At the r²SCAN level, the (0001) surface of Os3Ir [P6_3/mmc, hexagonal] shows a surface energy of 2.70 J/m2. According to r2SCAN+U, VSiO(PO4)2 [P-1, triclinic] (remark: the magnetic order is undecided) has a largest atomic moment of 0.71 μB, a magnetisation of 0.00 T and a lead of parallel spins over the best other order of 0.0 meV per magnetic atom. According to HSE06+D3, Li2SrBiI [R-3m] has a net magnetic moment of 0.00 μB/atom. At the the study of doping limits (r2SCAN, against HSE06's band edges) level, Al3O3N [R-3m, rhombohedral] shows a n-type doping limit below the conduction-band bottom of 1.34 eV and a p-type doping limit above the valence-band top of 2.91 eV. At the r²SCAN level, Ti4CrC5 [I4/m, tetragonal] shows a shear modulus of 179 GPa and a Young's modulus of 435 GPa. At the r2SCAN+rVV10 level, BaCuSi [P2_13, cubic] shows a bulk modulus of 57 GPa. At the r2SCAN+rVV10 level, GaAlGeSiSe2 [R-3m, rhombohedral] shows a bulk modulus of 39 GPa. At the r2SCAN+rVV10 level, KBa6MgBi3Te3 [R3] shows a volume of 41.3 Å³/atom.